First-principles data

1. CrV3 (space group P4/nmm): MS1 DOS within ~0.2 eV of E_F 1.331 states/eV per atom
2. Y4CoCuS2 (space group Amm2), (001) in-plane biaxial strain of +3%, no out-of-plane cell relaxation: TM DOS within ~0.2 eV of E_F 0.672 states/eV per atom
3. Sc4Te3Se (space group Cmmm), [100] axis strained by +2.4%, remaining dimensions unchanged: SCAN DOS within ~0.2 eV of E_F 0.639 states/eV per atom
4. USn (space group Pm-3m): rVV10 DOS within ~0.2 eV of E_F 2.280 states/eV per atom, Fermi-surface average of v_F 1.551 10⁵ m/s, spin polarisation of the electronic states near the Fermi level 70.54 %, max. atomic spin moment m_s 2.670 μ_B